Simulation summary

Within MACE-MPA-0+D3(BJ) (machine-learned potential), monoclinic Ba2O9SrTi3 (Cm) is found to have a lowest optical phonon at the zone centre (negative if imaginary) of 101.0 cm⁻¹.

hexagonal O2Sn (P6222) was studied in mBJ, where its mean electron mass equals 0.45 m_e. In experiments on O2Sn (P42/mnm), the electron mass is 0.3 m_e (density-of-states).